Computed values

At the r²SCAN+rVV10 level, molybdenum monoarsenide (MoAs) (P-6m2) shows a computed bandgap of 0.00 eV.

According to HSE06, Ca5Al2Sb6 (Pbam) has a computed bandgap of 0.63 eV. In experiments on Ca5Al2Sb6 (Pbam), the optical gap is 0.65 eV (Ca5Ga2As6 type, optical absorption).

According to r2SCAN, La2HgO2S2 (P42/nmc) has a computed bandgap of 2.02 eV.

At the HSE06 level, BaIn2Te2Se2 (F222) shows a computed bandgap of 2.26 eV.